With HSE06@PBE, we obtain for MgCdZnS3 (P3m1) a calculated minimum direct band gap of 2.626 eV.
Calculations on Mg7V (I4/mmm) (biaxially strained by +2.4% in the (110) plane) with LDA yield a net spin moment of 0.00 Bohr magnetons per atom.